Calculated properties

Ni₄YCa (F4̄3m) by DFT-r2SCAN → site moments (Ni) 0.11 μB